Calculated properties

compound  space group  case  functional  valence band maximum below the vacuum level [eV]
InSb$_{3}$S$_{2}$Te$_{4}$  P1  ultrathin sheet, 2L  rVV10  5.42
Li5CuO4  -  (100) film, about 10 Å thick (on the ordered crystal's own axes)  r²SCAN  4.47
CaIrO3-type magnesium metasilicate(110) surface  -  t$_{film}$ = 5.2 Å  HISS  8.59
Pb$_{4}$SnS$_{3}$Se$_{2}$(010) surface  Cm  t$_{film}$ = 6.3 Å  HSE06  4.68
ordered Ge$_{0.6}$Si$_{0.4}$(001) surface  I4$_{1}$/amd  slab thickness 13.9 Å, H-passivated  r²SCAN  4.78
PbSn$_{2}$SSe$_{2}$(110) surface  I4/mmm  t$_{film}$ = 11.8 Å  HSE06  4.21
HgPH$_{3}$  P2$_{1}$/m  ultrathin sheet, 3L  r2SCAN+rVV10  4.86
Li2O  P42/mnm  (001) surface, 4.6 Å film  mTASK  4.51